DFT results

* orthorhombic silicon disulfide, Al at the Si position, sublattice concentration 1/16: r2SCAN+D3(BJ) substitution energy E_sub 0.3 eV
* fcc palladium, substitutional Ag dopant, sublattice concentration 1/27: SevenNet-l3i5 (machine-learned potential) substitution energy E_sub -0.2 eV
* TiSiC2 (#8), N at the C position (site 3 of 10), sublattice concentration 1/20: DFT-PBE substitution energy E_sub -2.3 eV
* TaWMoP3 (P3m1), Ti substituting for Ta, 1 in 4: DFT-r2SCAN substitution energy E_sub -0.7 eV
* ScAl (R-3m), Fe substituting for Al, under +4.5% of biaxial strain in the (111) plane, 1 in 16: DFT-r2SCAN substitution energy E_sub 0.7 eV
* NaLi6Sc (#166), Ga at the Li position (next to 4 Li, 1 Na and 3 Sc), sublattice concentration 1/24: DFT-r2SCAN (remark: doubtful: it includes the strain energy of another functional's geometry) substitution energy E_sub -1.7 eV
* CoCuSi4 (#166), Fe at the Co position, sublattice concentration 1/4: PET-OMat-S (machine-learned potential) substitution energy E_sub 0.0 eV
* pyrochlore yttrium pyrogermanate (#227), Bi at the Ge position, sublattice concentration 1/8: DFT (LDA) (remark: doubtful: it includes the strain energy of another functional's geometry) substitution energy E_sub 4.1 eV